Computed values

decomposition HCO* → CO* + H* over Si-terminated PtSi(011), indexed with b < a < c; rev-vdW-DF2 (remark: not checked against measurements); energy change of the surface reaction, each species adsorbed on its own: 0.00 eV
the reaction CHCHCCH* → CHCHCC* + H* on Ru(10-15); optB88-vdW//rev-vdW-DF2 (remark: not checked against measurements); energy change of the surface reaction, each species adsorbed on its own: -0.26 eV
dissociation of adsorbed MoO2Cl into MoOCl* and O* on Si-terminated Mo5Si3(110); rev-vdW-DF2 (remark: this method puts whole depositions too far uphill); energy change of the surface reaction, each species adsorbed on its own: -0.35 eV
cyclo[CCHCHCHCH](ads) → cyclo[CCCHCHCH](ads) + H(ads) over Al-terminated Al3Ta (110); optB88-vdW//rev-vdW-DF2 (remark: not checked against measurements); energy change of the surface reaction, each species adsorbed on its own: 0.60 eV
SiBr3I(ads) → SiBr2I(ads) + Br(ads) on Si-terminated tetragonal MoSi2(112); r2SCAN+rVV10//rev-vdW-DF2 (remark: not checked against measurements; an adsorbate has partly split); energy change of the surface reaction, each species adsorbed on its own: -1.52 eV
elementary step *WCl5 + *BH2 → *WCl4 + *BH2Cl on the W(110) surface; r2SCAN+rVV10//rev-vdW-DF2 (remark: this method puts whole depositions too far uphill); energy change of the surface reaction, each species adsorbed on its own: 0.03 eV
amorphous Al2O3 with 7.2 OH per 100 Å² of surface, reaction O-H* + MoCl5 → O-MoCl4* + HCl at a full inhibitor layer of butylsilane (bound by SiH3(nBu) + H* → SiC4H11* + H2; 2.7 per nm²), slab cell with a surface area of 1.11 nm²; optB88-vdW//r2SCAN+rVV10 (remark: not checked against measurements; one patch of a glass that a learned potential made; the separated products may be too high; the slab has a lower form); E(separated products) − E(separated reactants): -0.41 eV
Ir(PF3)3* → Ir(PF3)2* + PF3* over the Si-terminated (011) facet of IrSi (b < a < c); r2SCAN+rVV10//rev-vdW-DF2 (remark: this method puts whole depositions too far uphill); energy change of the surface reaction, each species adsorbed on its own: -0.56 eV
NH2/OH/NH-terminated amorphous Si2N2O (1.7, 3.4 and 3.4 groups/nm², respectively), reaction N-H* + Ru(EtCp)2 → N-Ru(EtCp)* + EtCpH (Ru(EtCp)2 = bis(ethylcyclopentadienyl)ruthenium), slab cell with a surface area of 1.18 nm²; r2SCAN+rVV10 (remark: not checked against measurements; its edge-sharing tetrahedra may be unusually reactive; one patch of a glass that a learned potential made; the slab has a lower form); ΔE_rxn (separated reactants → adsorbed products): 0.61 eV; E(separated products) − E(separated reactants): 2.56 eV; E(separated products) − E(separated reactants), with the surface annealed: 2.08 eV; desorption energy of the gaseous by-product: 1.95 eV
bare TiN(100) surface, reaction [C2H5S]* + Ru(tmm)(CO)3 → [C2H5S]Ru(tmm)(CO)2* + CO (Ru(tmm)(CO)3 = tricarbonyl(trimethylenemethane)ruthenium) at a full inhibitor layer of ethanethiol (bound by EtSH → C2H5S* + ½ H2; 5.0 per nm²), less one molecule per cell,, slab cell with a surface area of 1.78 nm²; rev-vdW-DF2//r2SCAN+rVV10 (remark: not checked against measurements; the separated products may be too high); E(separated products) − E(separated reactants): 0.51 eV
amorphous SiBCN network in which 8% of the atoms are hydrogen (simulation cell Si28B24N54C8H10), reaction B-N + NH3 → B-NH2 + H-N of one molecule with one B-N bond, representative site, bond length 1.44 Å, first shell of attacked B: 2 N + 1 C, first shell of leaving N: 2 B + 1 Si at 98° and 129° to the bond; r2SCAN+rVV10 (remark: this method missed its lab check on reaction energies; the glass is a bond-switching model; this glass's gap and easiest reactions may be those of defects; the attacked bond doesn't fully break); reaction energy ΔE referenced to the isolated molecule and the bare glass, negative if favorable: -0.39 eV
reaction Al(acac)(CH3)2* → Al(acac)(CH3)* + CH3* on Al/Rh-terminated RhAl(110), acac: acetylacetonate; RPBE//rev-vdW-DF2 (remark: this method puts whole depositions too far uphill); energy change of the surface reaction, each species adsorbed on its own: -0.43 eV
the reaction C2H5* + O* → CH3CH* + OH* on Ir(111); rev-vdW-DF2 (remark: not checked against measurements); energy change of the surface reaction, each species adsorbed on its own: 0.10 eV
dissociation of adsorbed SiClF2 into SiClF* and F* on Si-terminated NbSi2(10-12); optB88-vdW//rev-vdW-DF2 (remark: not checked against measurements); energy change of the surface reaction, each species adsorbed on its own: 0.25 eV
Si(001)-2×1 with H termination outside the reaction site and one Sb substituted for the first atom's dimer partner, reaction Cl* + H* → HCl(g) (recombinative desorption) at neighbouring atoms of two dimers in one row (Si-Cl and Si-H), Sb site unoccupied by H, 2.36 nm² periodic cell; HSE06-D3(BJ)//r2SCAN+rVV10 (remark: not checked against measurements); energy of reaction to the separated products: 3.18 eV
elementary step CH3C(C)CH3* + O* → CH3C(C)CH2* + OH* on Mo(110); optB88-vdW//rev-vdW-DF2 (remark: not checked against measurements); energy change of the surface reaction, each species adsorbed on its own: 0.53 eV
conversion of adsorbed TiF4 and adsorbed AlI3 into adsorbed AlFI3 and adsorbed TiF3 on Al-terminated Al3Ti(110); r2SCAN+rVV10//rev-vdW-DF2 (remark: this method puts whole depositions too far uphill; may include the slab's own magnetism); energy change of the surface reaction, each species adsorbed on its own: 1.27 eV
H-covered Si(110), reaction H* + H* → H2(g) (recombinative desorption) at two bonded surface atoms (Si-H and Ge-H), lateral cell area of 1.25 nm²; RPBE//r2SCAN+rVV10 (remark: not checked against measurements; other bonds change too; the surface rearranged as it relaxed); energy of reaction to the separated products: 1.37 eV; energy change of reaction up to the adsorbed products: 1.41 eV; desorption energy of the gaseous product: -0.04 eV
the reaction W((CH3)3CN)(N(CH3)2)2* → W((CH3)3CN)(N(CH3)2)* + N(CH3)2* on Si-terminated tetragonal WSi2(112); r2SCAN+rVV10//rev-vdW-DF2 (remark: this method puts whole depositions too far uphill); energy change of the surface reaction, each species adsorbed on its own: -0.58 eV
amorphous SiO2 with 4.1 OH per 100 Å² of surface, reaction O-[C4H12NSi]* + MoCp2H2 → O-MoH(C5H5)2* + [C4H12NSi]H (MoCp2H2 = bis(cyclopentadienyl)dihydridomolybdenum) at a full inhibitor layer of bis(dimethylamino)dimethylsilane (bound by SiMe2(NMe2)2 + H* → SiC4H12N* + C2H7N; 2.1 per nm²), less one molecule per cell,, slab cell with a surface area of 1.45 nm²; rev-vdW-DF2//r2SCAN+rVV10 (remark: not checked against measurements; one patch of a glass that a learned potential made; the reference layer relaxed to a lower form; the slab has a lower form); ΔE_rxn (separated reactants → adsorbed products): 0.71 eV; E(separated products) − E(separated reactants): 1.38 eV
amorphous RuO2 film on Ru(0001) bearing 3.8 OH/nm² (model of the native oxide on Ru), reaction O-H* + MoOF4 → O-MoOF3* + HF, slab cell with a surface area of 1.57 nm²; r2SCAN+rVV10 (remark: not checked against measurements; one patch of a glass that a learned potential made); ΔE_rxn (separated reactants → adsorbed products): -1.25 eV; E(separated products) − E(separated reactants): -0.78 eV; E(separated products) − E(separated reactants), with the surface annealed: -1.04 eV; desorption energy of the gaseous by-product: 0.47 eV
adsorbate-free AlAs(110), reaction Si (adatom) + Al (top layer) → Si (top layer) + Al (adatom) (an adatom's exchange into the top layer), lateral cell area of 1.36 nm²; HSE06-D3(BJ)//r2SCAN+rVV10 (remark: not checked against measurements); reaction energy, E(products) − E(reactants): -0.01 eV
NH2/NH-terminated amorphous Si3N4 (4.3 NH2/nm², 4.3 NH/nm²), reaction [C11H19O2]* + MoCl5 → Cl* + [C11H19O2]MoCl4 at a full inhibitor layer of 2,2,6,6-tetramethyl-3,5-heptanedione (enol) (bound by Hthd + NH2* → C11H19O2* + NH3; 1.7 per nm²), less one molecule per cell,, slab cell with a surface area of 1.16 nm²; r2SCAN+rVV10 (remark: not checked against measurements; its edge-sharing tetrahedra may be unusually reactive; one patch of a glass that a learned potential made; the reference layer relaxed to a lower form; the slab has a lower form); E(separated products) − E(separated reactants): -0.78 eV
the reaction Al(CH3)F2* → AlF2* + CH3* on Al/Ni-terminated NiAl(110); rev-vdW-DF2 (remark: this method puts whole depositions too far uphill); energy change of the surface reaction, each species adsorbed on its own: 0.65 eV
bond-breaking step that turns adsorbed CH2CH into adsorbed C2H2 plus hydrogen adatom on Al/Co-terminated CoAl(110); RPBE//rev-vdW-DF2 (remark: not checked against measurements); energy change of the surface reaction, each species adsorbed on its own: -0.63 eV
reaction Rh(EtCp)(cod)* → Rh(cyclo[CCH2CH2CHCHCH2CH2CH])(EtCp)* + H* on Rh(211), cod: 1,5-cyclooctadiene; RPBE//rev-vdW-DF2 (remark: this method puts whole depositions too far uphill); energy change of the surface reaction, each species adsorbed on its own: -1.16 eV
Si(100)-(2×1), with one F on each dimer atom, etch step (*Ge)2(*GeF)SiF + F(g) → (*Ge)2SiF2 + *GeF• (F• breaking the Si-Ge dimer bond, from the Si side; Ge in place of three of the site's Si neighbours), 1.18 nm² cell; r2SCAN+rVV10 (remark: not checked against measurements); reaction energy relative to the separated reactants: -4.44 eV
CH2CHC* fragmentation step giving CH2* + CHC* on a CoSi(100) slab with an Co/Si mixed termination; rev-vdW-DF2 (remark: not checked against measurements); energy change of the surface reaction, each species adsorbed on its own: 0.90 eV
reaction Si3H8* → SiH3SiH2* + SiH3* on Si-terminated C54-TiSi2(111) precovered with 10.3 Cl per nm², lateral cell area: 1.36 nm²; optB88-vdW//rev-vdW-DF2 (remark: not checked against measurements; the surface itself rearranges; the layer rearranges into a lower form than its reference; an adsorbed state may be short-lived; it may split as it lands; the layer rearranges into a higher form than its reference, and a lower one may exist; the layer has a lower arrangement that the search missed; may include a further rebuilding of the surface); energy change of the surface reaction, each species adsorbed on its own: 0.25 eV
amorphous SiOCN network in which 11% of the atoms are hydrogen (simulation cell Si40O40N18C10H14), reaction Si-N + H2 → Si-H + H-N of one molecule with one Si-N bond, one scissile bond (1.73 Å, chosen for a low TS), attacked Si center bonded to 2 O, 1 N and 1 C, leaving-group N to 3 Si at 107° and 135° to the scissile bond; PBE0-D3(BJ) on r2SCAN+rVV10 geometries (remark: the same calculation in r2SCAN+rVV10 missed its lab check on reaction energies; the glass is a bond-switching model; the attacked bond doesn't fully break); reaction energy ΔE referenced to the isolated molecule and the bare glass, negative if favorable: 1.30 eV
Ge(110) surface with its remaining dangling bonds terminated by H, reaction SnH3* → SnH* + H2(g) (elimination from an adsorbed fragment; the group's H leaves with one of its own H atoms) at two bonded surface atoms (Ge-SnH3 and Ge-H), lateral cell area of 1.36 nm²; HSE06-D3(BJ)//r2SCAN+rVV10 (remark: not checked against measurements; the surface rearranged as it relaxed); energy of reaction to the separated products: 0.50 eV; energy change of reaction up to the adsorbed products: 0.40 eV; desorption energy of the gaseous product: 0.11 eV
the reaction CH2N* → CH2* + N* on Ni(111); RPBE//rev-vdW-DF2 (remark: not checked against measurements); energy change of the surface reaction, each species adsorbed on its own: 0.43 eV